Computed values

Task: estimate the GFN1-xTB (tight binding) result for rhombohedral Pb₃SnSe₄ [R-3m] (-3% (0001) biaxial strain).
Answer: mean atomic volume 24.5 Å³/atom

Task: estimate the r2SCAN+rVV10 result for tetragonal Ti₂WAl [P4/mmm].
Answer: mean atomic volume 16.0 Å³/atom

Task: estimate the GGA-PBEsol result for Zn4SnSSe4 [R3m].
Answer: mean atomic volume 19.2 Å³/atom

Q: What does GGA-PBEsol give for BaZn3Al [I4mm]?
A: The mean atomic volume is 21.6 Å³/atom.